Computed values

Within r²SCAN+rVV10, a (110)-oriented tetragonal ordered Mg₀.₂Hg₀.₈Se surface (I4̄, #82) (remark: perhaps lowered by a distortion) is found to have a surface energy γ of 0.36 J/m².